AlF3 (space group Pm-3m), F vacancy; r2SCAN with HSE06 band edges (remark: The perfect crystal gains by a distortion that a defect or a carrier set off in another calculation, so it is probably unstable at 0 K, and these numbers are for the undistorted form); transition level above valence band (+1/0) 6.98 eV; transition level below conduction band (+1/0) 3.14 eV; transition level above valence band (0/-1) 7.70 eV; transition level below conduction band (0/-1) 2.41 eV
La1 Mn1 O6 Sr1 Ta1 (space group Pc), (010) face, top layer O, then O and SrO, from the bulk band edges; r2SCAN+U; ionization potential 4.99 eV
La2 O6 W1 (space group Pmn2_1), point defect Zr_La, site 2a at 0 0.04 0; hybrid DFT (HSE06) (remark: further charges may be stable); transition level above valence band (+1/0) 3.65 eV; transition level below conduction band (+1/0) 0.69 eV
orthorhombic CsPbBr3 (space group Pnma), (001) surface, ending in half a plane of Br over Pb; r2SCAN+rVV10; surface energy 0.24 J/m2
Ca1 Cu2 O4 (space group I4_1/a), point defect Cu_Ca, in equilibrium with the phases into which the crystal would decompose; r2SCAN with HSE06 band edges; formation energy with Fermi level at valence band top (charge 0) 1.98 eV; formation energy with Fermi level at valence band top (charge -1) 3.96 eV
Sn2P2Se6 (space group P21/c), (001) surface, ending in Se over Sn; r2SCAN+rVV10; surface energy 0.29 J/m2
rock-salt calcia (space group Fm-3m), point defect La_Ca; r2SCAN with HSE06 band edges (remark: further charges may be stable); transition level above valence band (+1/0) 5.27 eV; transition level below conduction band (+1/0) 0.04 eV
CuAlS2 (copper aluminum sulfide) (space group P-4m2), point defect Si_Al; hybrid DFT (HSE06); transition level above valence band (+1/0) 2.12 eV; transition level below conduction band (+1/0) 0.63 eV; transition level above valence band (0/-1) 2.13 eV; transition level below conduction band (0/-1) 0.63 eV
cubic indium sesquioxide, Zn_In-Si_In associate; hybrid DFT (HSE06) (remark: the host may rearrange around Si_In–Zn_In(+2)); transition level above valence band (+2/+1) 0.36 eV; transition level below conduction band (+2/+1) 2.24 eV
La1 O9 Ta3 (space group P2_1/m), point defect V_O^0, site 2e at 0.08 0.25 0.99, O-rich; DFT (r2SCAN); unrelaxed formation energy 7.02 eV
Nb1 P1 Rh1 (space group Pnma), (001) face, top layer Nb, then P; DFT (r2SCAN); outer atoms move out from slab middle (Nb) -0.18 Å
diamond cubic Si (space group Fd-3m), Ge on Si's site next to interstitial Ni; hybrid DFT (HSE06) (remark: Ge_Si–Ni_i(0) is lower with its parts further apart; shallow levels aren't counted); lowest stable charge 0 e
Se1 Te1 Zn2 (space group I-42d), point defect V_Te^0, Te-rich; r2SCAN+rVV10; unrelaxed formation energy 4.44 eV; change of net moment 0.0 μB
Ba2 O1 Sn1 Sr1 (space group Imma), (121) face, top layer BaSr, then Ba2Sn2O2; r2SCAN+rVV10; outer atoms move out from slab middle (Sr) -0.36 Å; outer atoms move out from slab middle (Ba) -0.22 Å
defect chalcopyrite CdAl2Te4 (space group I-4), F on Te's site, in the growth that favours it most; r2SCAN+rVV10 with HSE06 band edges; formation energy with Fermi level in mid gap 1.95 eV
wurtzite aluminium nitride, Sn hopping between interstitial positions, 4+ charge state; RPA+ on r2SCAN's orbitals (remark: r2SCAN's barrier changed by -0.40 eV from the smaller supercell to the larger, so it may not be converged in the cell's size; In r2SCAN a form with the displaced host atom further from the guest, or the host further rearranged, lies up to 0.5 eV below the lowest compact form; this method missed its lab check); migration barrier (within the (0 0 1) plane) 2.74 eV